Formula, Case, Method, Remark, Result
imidazole adsorbed on amorphous HfO2 with 6.7 OH per nm², "adsorbed as the whole molecule, 0.84 per square nanometre", r2SCAN+rVV10, "one small patch, and a learned potential made the glass", "q_ads (Bader, net) 0.05 e; change in vacuum level on adsorption -0.32 eV"
SiCl₃_ads on copper (111), -, rev-vdW-DF2, -, total net Bader charge summed over the adsorbate atoms -0.20 e; adsorption-induced work function change at a coverage of one adsorbate per 0.9 nm² 0.39 eV; upper end of the adsorbate's harmonic vibrational spectrum 487 cm⁻¹
α-cristobalite SiO₂(101) (4.9 single silanols per nm²) with adsorbed SiI₄, "adsorbed as the whole molecule, 0.61 per square nanometre", r2SCAN+rVV10, -, "q_ads (Bader, net) 0.09 e; change in vacuum level on adsorption -0.29 eV"
(3-dimethylaminopropyl)dimethylindium adsorbed on bare wurtzite ZnO(10-10), "adsorbed as the whole molecule, 0.75 per square nanometre", r2SCAN+rVV10, "partly dissociated, with a bond stretched by over 18%", "q_ads (Bader, net) 0.11 e; change in vacuum level on adsorption -0.78 eV"
CHCHCHCCCHO_ads on rhodium (211), -, rev-vdW-DF2, -, total net Bader charge summed over the adsorbate atoms -0.85 e; adsorption-induced work function change at a coverage of one adsorbate per 1.07 nm² -0.59 eV; upper end of the adsorbate's harmonic vibrational spectrum 3004 cm⁻¹
adsorbed HCHO on the Si₀.₅Ge₀.₅(100)-2×1 surface with singly H-terminated dimers (one H per dimer atom), "adsorbed as the whole molecule, 0.82 per square nanometre", r2SCAN+rVV10, "one random arrangement of the alloy; at best metastable, as a reacted form is lower in r2SCAN+rVV10", "q_ads (Bader, net) -0.04 e; change in vacuum level on adsorption -0.41 eV"
RuO_ads on ruthenium (0001), -, rev-vdW-DF2, -, total net Bader charge summed over the adsorbate atoms -0.08 e; adsorption-induced work function change at a coverage of one adsorbate per 1.02 nm² 0.62 eV; upper end of the adsorbate's harmonic vibrational spectrum 908 cm⁻¹
"SiMe3(NMe2) adsorbed on Si(111), with one H on each top Si atom", "adsorbed as the whole molecule, 0.87 per square nanometre", r2SCAN+rVV10, -, "q_ads (Bader, net) 0.01 e; change in vacuum level on adsorption -0.21 eV"
Ni(NO) on the Ni/Si-terminated (111) surface of NiSi, -, rev-vdW-DF2, "some starts fell apart, so it may be short-lived", total net Bader charge summed over the adsorbate atoms -0.23 e; adsorption-induced work function change at a coverage of one adsorbate per 1.16 nm² 0.00 eV; upper end of the adsorbate's harmonic vibrational spectrum 1785 cm⁻¹
SiH₃ adsorbed on OH-terminated amorphous Al₂O₃ (7.2 OH nm⁻²), "adsorbed as the whole molecule, 0.90 per square nanometre", r2SCAN+rVV10, "one small patch, and a learned potential made the glass; the surface is metastable, as it has a lower form", "q_ads (Bader, net) 0.80 e; change in vacuum level on adsorption 0.07 eV; modulus of the adsorbate's Hirshfeld-projected spin magnetic moment 0.11 μ_B"
SiF_ads on tungsten (110), -, rev-vdW-DF2, -, total net Bader charge summed over the adsorbate atoms -0.32 e; adsorption-induced work function change at a coverage of one adsorbate per 1.14 nm² 0.29 eV; upper end of the adsorbate's harmonic vibrational spectrum 854 cm⁻¹
SiHCl2 adsorbed on Si-terminated C49-TiSi2(021) (axes a < c < b), -, rev-vdW-DF2, -, total net Bader charge summed over the adsorbate atoms -0.40 e; adsorption-induced work function change at a coverage of one adsorbate per 1.36 nm² 0.04 eV; upper end of the adsorbate's harmonic vibrational spectrum 1724 cm⁻¹
ZrCp(NMe2)3 adsorbed on bare InP(110), "coverage 0.68 per nm², intact", r2SCAN+rVV10, -, "q_ads (Bader, net) 0.09 e; change in vacuum level on adsorption -0.92 eV"
NH2N adsorbed on Ir(111), -, rev-vdW-DF2, -, total net Bader charge summed over the adsorbate atoms -0.37 e; adsorption-induced work function change at a coverage of one adsorbate per 1.03 nm² -0.73 eV; upper end of the adsorbate's harmonic vibrational spectrum 3437 cm⁻¹
Ta(NH)Br₃ adsorbate on an ε-TaN(101̄1) slab with N termination, -, rev-vdW-DF2, "some starts fell apart, so it may be short-lived", total net Bader charge summed over the adsorbate atoms -0.79 e; adsorption-induced work function change at a coverage of one adsorbate per 1.12 nm² 0.47 eV; upper end of the adsorbate's harmonic vibrational spectrum 3221 cm⁻¹
SiH2(NMe2)2 adsorbed on bare NiAl(110), "adsorbed as the whole molecule, 1.08 per square nanometre", r2SCAN+rVV10, -, "q_ads (Bader, net) -0.36 e; Δφ upon adsorption -1.54 eV"
Al(CH₃)/Al₃Ta(110) (Al-terminated), -, rev-vdW-DF2, -, total net Bader charge summed over the adsorbate atoms 0.24 e; adsorption-induced work function change at a coverage of one adsorbate per 1.4 nm² -0.04 eV; upper end of the adsorbate's harmonic vibrational spectrum 3022 cm⁻¹
cyclo[SiSiSi] adsorbed on Mo(321), -, rev-vdW-DF2, an adsorbate's atoms are at most weakly bonded to each other, total net Bader charge summed over the adsorbate atoms -0.73 e; adsorption-induced work function change at a coverage of one adsorbate per 1.11 nm² 0.25 eV; upper end of the adsorbate's harmonic vibrational spectrum 427 cm⁻¹
"Co(CO)₃(NO)/CoSi₂(111) adsorption system, bare substrate with Si-Co-Si trilayer termination", "adsorbed as the whole molecule, 0.91 per square nanometre", r2SCAN+rVV10, "at best metastable, as a reacted form is lower in r2SCAN+rVV10", "q_ads (Bader, net) -1.64 e; Δφ upon adsorption -0.09 eV"
"Si₂Cl₆ on CH₃O-covered, Si-terminated NbSi₂(101̄2) (CH₃O coverage 3.9 nm⁻²)", in-plane cell area 1.53 nm², rev-vdW-DF2, "the surface itself rearranges; the layer rearranges into a higher form than its reference, and a lower one may exist; an adsorbed state may be short-lived", total net Bader charge summed over the adsorbate atoms -1.10 e; work function shift upon adsorption 1.18 eV; upper end of the adsorbate's harmonic vibrational spectrum 551 cm⁻¹
"dicobalt hexacarbonyl tert-butylacetylene adsorbed on fluorinated β-Ga2O3(010), with 2.9 terminal F and 8.7 bridging F per nm²", "adsorbed as the whole molecule, 0.73 per square nanometre", r2SCAN+rVV10, "the surface is metastable, as it has a lower form", "q_ads (Bader, net) 0.13 e; change in vacuum level on adsorption -0.76 eV"
SiCl₂F/Mo₃Si(110) (Si-terminated), -, rev-vdW-DF2, -, total net Bader charge summed over the adsorbate atoms -0.45 e; adsorption-induced work function change at a coverage of one adsorbate per 1.35 nm² 0.56 eV; upper end of the adsorbate's harmonic vibrational spectrum 811 cm⁻¹
CCN on the Al/Rh-terminated (110) surface of RhAl, -, rev-vdW-DF2, -, total net Bader charge summed over the adsorbate atoms -1.54 e; adsorption-induced work function change at a coverage of one adsorbate per 1.01 nm² 1.12 eV; upper end of the adsorbate's harmonic vibrational spectrum 2132 cm⁻¹
"AlMe3 adsorbed on chlorinated rutile TiO2(110), with 2.6 terminal Cl and 2.6 bridging Cl per nm²", "adsorbed as the whole molecule, 0.87 per square nanometre", r2SCAN+rVV10, "at best metastable, as a reacted form is lower in r2SCAN+rVV10", "q_ads (Bader, net) 0.36 e; change in vacuum level on adsorption -0.39 eV"
cyclo[CCHCHCHCHCH] adsorbed on Si-terminated tetragonal MoSi2(112) precovered with 16.9 Si per nm², 1.24 nm² cell, rev-vdW-DF2, the surface itself rearranges; the layer rearranges into a lower form than its reference; the layer has a lower arrangement that the search missed, total net Bader charge summed over the adsorbate atoms -0.69 e; work function shift upon adsorption -0.41 eV; upper end of the adsorbate's harmonic vibrational spectrum 3097 cm⁻¹
"SiH₂Cl₂ on amorphous Si₂N₂O with 1.7 NH₂/nm², 3.4 OH/nm² and 3.4 NH/nm²", "adsorbed as the whole molecule, 0.85 per square nanometre", r2SCAN+rVV10, "one small patch, and a learned potential made the glass; the surface is metastable, as it has a lower form", "q_ads (Bader, net) -0.01 e; change in vacuum level on adsorption 0.37 eV"
NH₃* on m-ZrO₂(001) fluorinated with 7.5 bridging F per nm², "adsorbed as the whole molecule, 0.93 per square nanometre", r2SCAN+rVV10, -, "q_ads (Bader, net) 0.11 e; change in vacuum level on adsorption -0.77 eV"
Hf(MeCp)2Me(OMe) adsorbed on β-Si3N4(0001) with 6.0 NH2 and 6.0 NH per nm², "coverage 0.67 per nm², intact", r2SCAN+rVV10, -, "q_ads (Bader, net) -0.01 e; change in vacuum level on adsorption 0.40 eV"
H₂S adsorbed at the bare (111) facet of Cu₂O, "adsorbed as the whole molecule, 0.81 per square nanometre", r2SCAN+rVV10, "distant slab atoms move, so it may depend on the cell's size; the surface is metastable, as it has a lower form", "q_ads (Bader, net) 0.16 e; change in vacuum level on adsorption -0.68 eV"
"ZrCp(NMe2)3 adsorbed on Ge(100)-(2×1), with one Cl on each dimer atom", "adsorbed as the whole molecule, 0.78 per square nanometre", r2SCAN+rVV10, "the gap nearly closes, so it's sensitive to the cell and method; at best metastable, as a reacted form is lower in r2SCAN+rVV10", "q_ads (Bader, net) 0.16 e; change in vacuum level on adsorption -0.54 eV"
HCl on GaN(101̄0) where each outermost Ga holds one NH₂ and each outermost N holds one H, "adsorbed as the whole molecule, 1.01 per square nanometre", r2SCAN+rVV10, "at best metastable, as a reacted form is lower in r2SCAN+rVV10", "q_ads (Bader, net) -0.01 e; change in vacuum level on adsorption -0.19 eV"
"O₃ adsorbed on OH-terminated 4H-SiC(0001), with one OH on each top Si atom", "adsorbed as the whole molecule, 1.02 per square nanometre", r2SCAN+rVV10, "the gap nearly closes, so it's sensitive to the cell and method; an idealized termination", "q_ads (Bader, net) -0.08 e; change in vacuum level on adsorption 0.08 eV"